First-principles data

According to r2SCAN+rVV10, the reaction 1/2 Br2(g) → Br(surface) on Br-covered 4H-SiC(11-20) (bare starting surface, 3.7 Br nm⁻²) (1.07 nm² slab cell) (remark: this method missed its lab check on metals) has an average reaction energy from zero to this coverage of -2.00 eV and a mean energy change of the reaction on going from 1.9 nm⁻² to this coverage of -2.06 eV.
At the RPBE//r2SCAN+rVV10 level, the reaction O(surface) + 1/2 S2(g) → S(surface) + 1/2 O2(g) on initially bare rutile GeO2(110), after replacing 0.9 O per nm² by S (1.07 nm² cell) (remark: not checked against measurements; sensitive to the slab's thickness) shows an average reaction energy from zero to this coverage of 1.72 eV.
According to HSE06//r2SCAN+rVV10, the reaction 1/2 O2(g) → O(surface) on Ge(111), with one Cl on each top Ge atom, after adsorbing 21.7 O per nm² (1.25 nm² cell) (remark: r2SCAN+rVV10 missed its lab check on metals; a rebuilt layer, which a real surface needn't reach) has an average reaction energy from zero to this coverage of -2.38 eV and a mean energy change of the reaction on going from 14.4 nm⁻² to this coverage of -2.64 eV.
According to RPBE//r2SCAN+rVV10, the reaction O(surface) + 2 HF(g) → 2 F(surface) + H2O(g) on rearranged form of bare monoclinic ZrO2(001), after replacing 11.2 O per nm² by 2 F each (1.07 nm² cell) (remark: not checked against measurements; a rebuilt layer, which a real surface needn't reach) has an average reaction energy from zero to this coverage of -1.29 eV and a mean energy change of the reaction on going from 8.4 nm⁻² to this coverage of -0.78 eV.
According to rev-vdW-DF2//r2SCAN+rVV10, the reaction H2S(g) → S(surface) + H2(g) on initially bare NiSi(010) surface (Pnma, shortest axis b) at an adsorbed S coverage of 14.2 nm⁻² (1.13 nm² slab cell) (remark: not checked against measurements; a rebuilt layer, which a real surface needn't reach; the starting surface has a lower form) has an average reaction energy from zero to this coverage of -1.07 eV.
At the RPBE//r2SCAN+rVV10 level, the reaction 1/2 O2(g) → O(surface) on initially unpassivated InP(110) with oxygen adsorbed to an areal density of 24.5 atoms/nm² (1.47 nm² slab cell) (remark: r2SCAN+rVV10 missed its lab check on metals; a rebuilt layer, which a real surface needn't reach) shows an average reaction energy from zero to this coverage of -2.48 eV and a mean energy change of the reaction on going from 16.3 nm⁻² to this coverage of -2.34 eV.
At the rev-vdW-DF2//r2SCAN+rVV10 level, the reaction HF(g) → F(surface) + 1/2 H2(g) on initially clean Au(111) after adsorption of 3.4 F atoms per nm² (0.87 nm² slab cell) (remark: r2SCAN+rVV10 missed its lab check) shows an average reaction energy from zero to this coverage of 1.02 eV.
At the HSE06//r2SCAN+rVV10 level, the reaction HF(g) → HF(surface, split or whole) on F-bearing a-SiO2 + 4.1 HF(ads)/nm² in a rearranged geometry (1.45 nm² slab cell) (remark: not checked against measurements; a rebuilt layer, which a real surface needn't reach; one patch of a glass that a learned potential made) shows a mean energy change of the reaction on going from 2.8 nm⁻² to this coverage of -0.63 eV.
According to RPA@PBEsol//r2SCAN+rVV10, the reaction O(surface) + H2S(g) → S(surface) + H2O(g) on initially bare rutile SnO2(110), after replacing 2.3 O per nm² by S (1.29 nm² slab cell) (remark: not checked against measurements; sensitive to the slab's thickness) has an average reaction energy from zero to this coverage of -0.61 eV.
At the RPA@PBEsol//r2SCAN+rVV10 level, the reaction O(surface) + 2 HBr(g) → 2 Br(surface) + H2O(g) on bromine-modified Y2O3(111) (bixbyite, bare starting surface, 6.2 substitutions/nm², each replacing one O with 2 Br) (1.94 nm² slab cell) (remark: not checked against measurements; a rebuilt layer, which a real surface needn't reach) shows an average reaction energy from zero to this coverage of -1.95 eV.
According to r2SCAN+rVV10, the reaction NH2(surface) + 1/2 Br2(g) → Br(surface) + 1/2 N2(g) + H2(g) on (0001) surface of GaN, three quarters of its topmost gallium atoms capped by NH2 and the remainder by NH3, after exchanging 8.6 NH2 per square nanometer for bromine (1.05 nm² slab cell) (remark: not checked against measurements; a rebuilt layer, which a real surface needn't reach; the polar slab has an unscreened field) has an average reaction energy from zero to this coverage of -0.16 eV.
At the rev-vdW-DF2//r2SCAN+rVV10 level, the reaction 1/2 O2(g) → O(surface) on initially unpassivated ZrN(100) with oxygen adsorbed to an areal density of 2.4 atoms/nm² (0.84 nm² slab cell) (remark: not checked against measurements; a rebuilt layer, which a real surface needn't reach) shows an average reaction energy from zero to this coverage of -3.35 eV and a mean energy change of the reaction on going from 1.2 nm⁻² to this coverage of -3.38 eV.